DFT results

HSE06+SOC run on zinc selenate (Cmcm), p-type conduction finished: maximum power factor divided by relaxation time at 300 K = 11 ×10¹⁰ W/(m K² s), maximum power factor divided by relaxation time at 600 K = 28 ×10¹⁰ W/(m K² s), maximum power factor divided by relaxation time at 900 K = 41 ×10¹⁰ W/(m K² s)